formula & space group & method & lowest direct E$_{g}$^QP (G0W0 from r2SCAN) [eV] & difference between the direct and fundamental band gaps (G0W0 from r2SCAN) [eV] \\
\hline
RaSrHf$_{2}$O$_{6}$ & Cmmm & G0W0@r²SCAN & 6.00 & 0.03 \\
HgZn2S3 & Cmc21 & G0W0@r²SCAN & 2.39 & 0.00 \\